Simulation summary

| Formula | Space group | System | Theory | Remark | Result |
|---|---|---|---|---|---|
| HfO2 | P21/c | (010) surface, baddeleyite structure, axes a < b < c, β = 100°, 15.5 Å slab, relaxed in the 1×1 cell, cut between atomic planes 0.08 Å apart, with O outermost on both sides | DFT (r2SCAN) | may depend on the slab's thickness; the slab may have begun to change phase, so it may depend on the thickness; may be a surface state | depth of the highest filled level below the vacuum level 8.27 eV |
| amorphous InGaZnO_x (In/Ga/Zn molar ratio 2/1/2) | - | Zn atom (bonded to 5 O; 3.61 Å from the defect) at an O vacancy (charge 0; the missing O was bonded to 1 In, 1 Ga and 2 Zn; nearest metals Zn at 1.5 Å, Ga at 1.7 Å, In at 1.9 Å, Zn at 2.6 Å and Zn at 3.6 Å) | HSE06 on r²SCAN geometries | such values missed their lab check; a learned potential made the glass | quadrupole coupling C_Q of ⁶⁷Zn 15.7 MHz |
| one molybdenum atom on an unsupported, defect-free monolayer of 1H-TaS₂ | - | - | RPBE on rev-vdW-DF2 geometries | not checked against measurements | barrier to pass through the sheet from its deepest site 2.30 eV |
| the gas-phase dissociation SnMe2I2 → SnMe2I + I | - | - | CCSD(T)//ωB97X-D3(BJ) | not checked against measurements | bond dissociation energy at 0 K 2.79 eV |
| O_i in a-InGaZnO₄ (quench rate 270 K/ps) | - | at a site where it rests at charge 0 as a peroxide ion, with O bonded to Ga at 2.10 Å, In at 2.19 Å, Ga at 2.28 Å, and O bonded to In at 2.22 Å, In at 2.24 Å | hybrid DFT (HSE06) | a learned potential made the glass; not checked against measurements, and a related check on crystals missed; a single hole may be bound too weakly; one site in one model; includes a lasting rearrangement of the glass | transition level below conduction band (0/-1) 0.95 eV; transition level below conduction band (-1/-2) 1.38 eV; transition level above valence band (0/-1) 1.66 eV; transition level above valence band (-1/-2) 1.23 eV |
| a-TiO₂ with a surface OH coverage of 4.1 per nm² | - | reaction O-H* + MoO2Cl2 → O-MoO2Cl* + HCl at a full inhibitor layer of (dimethylamino)trimethylsilane (bound by SiMe3(NMe2) + H* → SiC3H9* + C2H7N; 3.4 per nm²), less one molecule per cell,, 1.46 nm² supercell, gas pressure 10 Pa | transition-state theory on r²SCAN+rVV10 | not checked against measurements; one patch of a glass that a learned potential made; with estimated vibrations | Arrhenius activation energy of the reaction from the adsorbed state (400 °C) 0.54 eV; log10 of the prefactor of the reaction from the adsorbed state in s⁻¹ (400 °C) 13.2; log10 of the rate constant of the reaction from the adsorbed state in s⁻¹ (400 °C) 9.2; log10 of the reverse rate constant in s⁻¹ (400 °C) 9.5; log10 of the reaction probability per collision (400 °C) -3.2 |
| Cl in bcc Mo at the Σ = 3 symmetric tilt boundary, GB plane (112), rotation axis [11̄0] | - | on the most open Mo site of the GB, 1 solute/0.73 nm² | DFT (r2SCAN) | this method missed its lab check | segregation energy from a substitutional site in bulk Mo (negative if bound) -0.32 eV |
| Ti-substituted Pca2₁ HfO₂, 25% of cation sites | - | fully relaxed, one Hf₂₄Ti₈O₆₄ SQS, uniform switching through the tetragonal P4_2/nmc structure | r²SCAN+rVV10 | the tetragonal structure is no minimum here, so the path may pass by others | volume per cation site (at the transition state) 32.64 Å³; calculated band gap (at the transition state) 3.27 eV |
| α-cristobalite SiO2(101) with 4.9 single silanols per nm² | - | reaction O-H* + SiMe3Cl + MeNH2 → O-SiMe3* + MeNH2·HCl (first ligand exchange), 1.63 nm² cell | rev-vdW-DF2//r²SCAN+rVV10 | r2SCAN+rVV10 missed its lab check on barriers | activation barrier (from the adsorbed state) 0.73 eV; transition-state energy (relative to the separated reactants) -0.62 eV; reverse barrier (from the adsorbed products) 1.51 eV; overall barrier (largest rise from any state to a later one, desorption included) 1.34 eV |
| uncovered (0001) face of ruthenium | - | Cl atom (bonded to 3 Ru of the surface) of the adsorbed product of the step HfCl4 → HfCl3* + Cl*, at a coverage of 0.99/nm² | r²SCAN ΔSCF on r²SCAN+rVV10 geometries | its lab check passed, but had no case like this; the product may have lower forms | core-level Cl 2p3/2 binding energy (from the Fermi level, calibrated to one measured line) 198.85 eV |
| GaAs (gallium arsenide) | - | point defect Oᵢ, charge 0, C1 symmetry, local vibrational mode: the 2nd highest of 2 | HSE06 at r²SCAN's lattice | - | harmonic wavenumber (64-site cell, one k-point) 429 cm-1 |
| diamond cubic Si | Fd-3m | Ge on Si's site next to N on Si's site, charge 0, spin 1/2, about C3v symmetry, nucleus: Si with 4 Si at 2.34 to 2.36 Å, 3.84 Å from the atom with the most spin, mean of 6 alike | PBEsol on HSE06 geometries | sensitive to the k-mesh | net spin on the atom (in its Voronoi cell) 0.004 electrons |
| H₂* on PF₃-precovered Rh(111), 3.0 PF₃ nm⁻² | - | slab cell with a surface area of 1.01 nm² | rev-vdW-DF2 | it may split as it lands | shortest bond from adsorbate H to surface Rh 1.67 Å; H-H bond length within the adsorbate 0.95 Å |
| amorphous In-Ga-Zn oxide (In:Ga:Zn = 4:2:3) | - | In atom (bonded to 5 O and 1 H; to 6 O without the defect; 2.05 Å from the defect) at an O vacancy holding two H (charge +2; as one H on metal and a hydroxyl; the missing O was bonded to 3 In; nearest metals In at 2.0 Å, In at 2.2 Å, In at 2.2 Å, Ga at 3.0 Å and Zn at 3.1 Å) | DFT (r2SCAN) | such values missed their lab check, which had only other elements; a learned potential made the glass | quadrupole coupling C_Q of ¹¹⁵In -296 MHz; field-gradient asymmetry η 0.43 |
| reaction FeCl₂(CO)(g) + e⁻ → FeCl₂(g) + CO⁺(g) + 2e⁻ | - | - | CCSD(T)//ωB97X-D3(BJ) | not checked against measurements | thermochemical threshold energy at 0 K 14.52 eV |
| orthorhombic PdSi (palladium monosilicide) | Pnma, No. 62 | point defect V_Pd | r²SCAN + dilute-defect thermodynamics with r²SCAN vibrations | this method missed its lab check on diffusion in compounds | log10 of the equilibrium concentration per lattice site at 400 °C (stoichiometric crystal) -6.5; log10 of the equilibrium concentration per lattice site at 400 °C (0.2 at.% excess Pd) -10.5; log10 of the equilibrium concentration per lattice site at 400 °C (0.2 at.% excess Si) -3.1 |
| the aqueous reaction H2O2 + Nb(O)(OH)2(NHNb(O)(OH)2) → Nb(O)(OH)2(NH2) + Nb(O)(OH)2(OOH) | - | undissociated molecules at 1 mol/L in pure water, no explicit solvent | LC-ωPBE-D3(BJ)/SMD//B3LYP-D4 | checked against only a few measurements | Gibbs energy of reaction at 25 °C -49.8 kJ/mol |
| (Al, V) co-doped monoclinic ZrO₂ (P21/c) with 9.38% Al and 9.38% V on the cation sites | - | σ = 0, single SQS configuration, Zr₂₆Al₃V₃O₆₄ | DFT (r2SCAN) | not checked against measurements | shortest edge of the pseudocubic cell 5.088 Å; middle edge of the pseudocubic cell 5.105 Å; longest edge of the pseudocubic cell 5.375 Å |
| free pair of neutral aluminum and tellurium atoms | - | lowest state found, φ defined by V(r) = (Z_1Z_2e²/4πε_0r)φ(r) | scalar-relativistic r²SCAN | not checked against measurements | screening function (0.2 Å apart) 0.242; screening function (0.25 Å apart) 0.187; screening function (0.3 Å apart) 0.149; screening function (0.35 Å apart) 0.121; screening function (0.4 Å apart) 0.0979; screening function (0.45 Å apart) 0.0797 |
| the gas-phase dissociation WCl4(NH2)⁺ → WCl3(NH2)⁺ + Cl | - | - | ωB97M-V//ωB97X-D3(BJ) | not checked against measurements | dissociation energy at 0 K 2.19 eV |
| (2×1) Si₀.₅Ge₀.₅(100) with one fluorine atom chemisorbed on each atom of the surface dimers | - | etch step (*Ge)(*Si)SiF2 + HF(g) → (*Ge)SiF3 + *SiH (HF breaking the Si-Si back bond; once the site has reacted with 1 F2), at the Si that starts bonded to F at 1.59, F at 1.59, Si at 2.34 and Ge at 2.38 Å, whose 2.34 Å bond breaks, 1.22 nm² cell | r²SCAN+rVV10 | not checked against measurements; one random arrangement of the alloy | adsorption energy before reaction (negative if bound) -0.53 eV; reaction energy (from the separated reactants to the product) -1.31 eV |
| an extra Ga atom in borosilicate glass with four B to 15 Si | - | Fermi level at mid-gap | HSE06 on r²SCAN geometries | not checked against measurements; the glass is a bond-switching model | most stable charge state 1 e |
| clean Cu(100) single-crystal surface | - | ordered monolayer of the carboxylic acid C12H24O2 (R-COOH → RCOO* + ½ H2, R = undecyl), coverage 5.26 molecules nm⁻², 2 per surface cell | r²SCAN+rVV10 on rev-vdW-DF2 geometries | not checked against measurements | reaction energy per molecule (from the uncoated surface and the gas, negative if favourable) -2.07 eV; work function of the uncoated surface 4.66 eV |
| 4H-silicon carbide | P6₃mc, No. 186 | point defect In_Si, 4H polytype, charge 0, spin 1/2, on the hexagonal site of Si, about C1 symmetry, nucleus: In with 4 C at 2.10 to 2.18 Å, part of the defect, 2.18 Å from the atom with the most spin | hybrid DFT (HSE06) | the isotropic part lacks core polarization | principal ¹¹⁵In hyperfine value (smallest in size) -167 MHz; principal ¹¹⁵In hyperfine value (middle in size) -372 MHz; principal ¹¹⁵In hyperfine value (largest in size) -375 MHz |